Simulation summary

Within CCSD(T)//ωB97X-D3(BJ), the gas-phase dissociative ionization e⁻ + GaMeCl → GaMe + Cl⁺ + 2 e⁻ (remark: not checked against measurements) is found to have a thermochemical threshold energy at 0 K of 15.75 eV.
Within transition-state theory on HSE06-D3(BJ)//r2SCAN+rVV10, the reaction Ge-H* + TiCl4 → Ge-TiCl3* + HCl (ligand exchange on a hydrogen-ended surface) on Ge(100) (2×1) surface with two H per dimer, one on each dimer atom (1.28 nm² surface cell) (remark: not checked against measurements) is found to have a log10 of the rate constant of crossing the barrier in s⁻¹ (from the adsorbed state, 300 °C) of 2.0 and a log10 of the rate constant of crossing the barrier in s⁻¹ (from the adsorbed state, 400 °C) of 3.6.
Within transition-state theory on r2SCAN+rVV10, one N2 molecule in amorphous SiBCN with 8% H (modelled as Si28B24N54C8H10) (remark: not checked against measurements; the glass is a bond-switching model; for the intact gas, which may also react with the glass; uncertain by an order of magnitude or more; a real film may be far more permeable; in some cells what the saddle joins is unconfirmed, or the top is approximate, as no saddle converged, or counted from a lower form of the glass) is found to have a log10 of the permeability in mol/(m s Pa) (dilute gas, 25 °C, median over 5 cells) of -38.1, a log10 of the permeability in mol/(m s Pa) (dilute gas, 200 °C, median over 5 cells) of -29.7 and a log10 of the permeability in mol/(m s Pa) (dilute gas, 400 °C, median over 5 cells) of -25.4.
an anatase cell of 8 TiO2 units with 4 of its titanium atoms replaced by zirconium (one SQS realization, zero-stress geometry, s.g. P21, axes in the parent anatase setting with a ≤ b) was studied in PBEsol on r2SCAN+rVV10 geometries (remark: this method missed its lab check), where its optical permittivity along a equals 5.56, its optical permittivity along b equals 5.56 and its optical permittivity along c equals 5.12.
An O atom (bonded to 2 In, 1 Ga and 1 Zn; 3.01 Å from the defect) at an O vacancy holding one H (charge -1; as H on metal; the missing O was bonded to 1 Ga and 2 Zn; nearest metals Zn at 1.6 Å, Ga at 1.6 Å, Zn at 2.2 Å, Zn at 2.6 Å and In at 3.3 Å) in amorphous In-Ga-Zn oxide (In:Ga:Zn = 2:1:1) was studied in HSE06 on r2SCAN geometries (remark: such values missed their lab check; a learned potential made the glass; the structure isn't a minimum in HSE06; it may ionize in a larger cell; metals trap two of the electrons, and in HSE06 such forms are almost never as stable as charge +1), where its quadrupole coupling C_Q of ¹⁷O equals 2.81 MHz.
Within r2SCAN+rVV10, a substrate-free HfO2 film with a thickness of 4 cation layers, cut parallel to the (001) plane of the polar Pca21 crystal (polar axis ∥ c, bare, relaxed in-plane cell, as-cut areas, +/− faces defined by as-cut P) (remark: not checked against measurements; the film left that phase as it relaxed, and what it became depends on the search) is found to have a mean bond length in cation layer 1 (counted from the polarization's positive face) of 2.047 Å, a mean bond length in cation layer 2 (counted from the polarization's positive face) of 2.095 Å, a mean bond length in cation layer 3 (counted from the polarization's positive face) of 2.095 Å and a mean bond length in cation layer 4 (counted from the polarization's positive face) of 2.047 Å.
Within LDA + Landauer transport, Co solute at the (11-24)[1-100] STGB in hcp Ru (dopant on Ru site, 3.1 dopant atoms/nm²) (remark: the same calculation in r2SCAN missed its lab check on pure metals' clean boundaries; the functionals differ widely on the added resistance; what a magnetic solute adds depends strongly on the functional; the functionals differ on the solute's moment; may not be converged; its magnetic state is unsure) is found to have a specific resistance of one spin channel alone (spin up) of 1.44 fΩ m² and a specific resistance of one spin channel alone (spin down) of 1.44 fΩ m².
Within ωB97M-V//r2SCAN+rVV10, SiH2Cl2 adsorbed on 4H-SiC(0001), with one H on each top Si atom (coverage 1.02 per nm², intact) (remark: not checked against measurements) is found to have an adsorption energy (negative if bound) of -0.31 eV.